First-principles data

Crystal; Space group; System; Theory; Remark; Result
CsHS (cesium hydrosulfide); I4/m; (101) slab, 12.0 Å film; AM05; -; conduction band minimum below the vacuum level 0.45 eV
Pt6Ni2Al; -; thin (001)-oriented layer, about 8 Å thick (on the ordered crystal's own axes), with Pd for the outermost Pt; DFT-r2SCAN; -; "DOS within ~0.2 eV of EF 0.825 states/eV per atom; spin polarization P close to the Fermi level -28.08 %; maximum atom-resolved spin moment 0.947 Bohr magnetons"
MoIr6Ga; P4/mmm; -; PET-MAD-S 1.6 (machine-learned potential); -; bulk elastic modulus 264 GPa
CaCr2O6; C2/m; Sc_Ca, 1 in 4; PBEsol+DMFT; -; "max. long-lived d moment (PM state) 1.546 Bohr magnetons; largest instantaneous d-electron local moment 2.119 Bohr magnetons"
CrIr3; P63/mmc; -; PBEsol+SOC; -; "DOS within ~0.2 eV of EF 0.811 states/eV per atom; maximum atom-resolved spin moment 0.934 Bohr magnetons; largest single-atom μ_orb (magnitude) 0.061 Bohr magnetons"
WSb2S; C2/m; -; MACE-MPA-0 (machine-learned potential); -; bulk elastic modulus 35 GPa
Th3P4-type La3Te4; -; Se_Te, 1 in 16; DFT-r2SCAN; -; substitution energy -0.58 eV
Zr2TaS6; C2/m; atomically thin sheet, 1 layer; HSE06+D3(BJ); doubtful: it includes the strain energy of another functional's geometry; E_f -1.47 eV atom⁻¹
HfZr2Ti2N5; I4mm; -; SevenNet-l3i5 (machine-learned potential); -; atomic volume 11.2 Å³ per atom
SrTeF6; C2/m; -; TASK; doubtful; effective mass of electrons 1.65 m₀
Ir2InO6; P-31m; -; DFT-HSE06; -; maximum atom-resolved spin moment 0.769 Bohr magnetons
niobium trisulfide-I; P-1; Zr_Nb (site 1 of 2), 1 in 8; vdW-DF-cx; doubtful: it includes the strain energy of another functional's geometry; substitution energy -1.72 eV
MgCu2Zn4 (0001); R-3m; 18.5 Å film; DFT (LDA); doubtful: it includes the strain energy of another functional's geometry; surface energy σ 1.35 J m⁻²
Co3GaC; Pm-3m; Si substituting for C, 1 in 7; DFT-r2SCAN; -; "a-axis lattice constant 3.734 Å; average distance from the impurity site to the 6 nearest atoms 2.212 Å; per-atom volume change ΔV/V0 3.106 %"
WPt2Ge3 (010); Pmc2_1; 9.3 Å film; DFT (LDA); doubtful: it includes the strain energy of another functional's geometry; surface energy σ 2.53 J m⁻²
Au3NbTe4; P-43m; Cd_Au, 1 in 12; optB86b-vdW; doubtful: it includes the strain energy of another functional's geometry; substitution energy 0.66 eV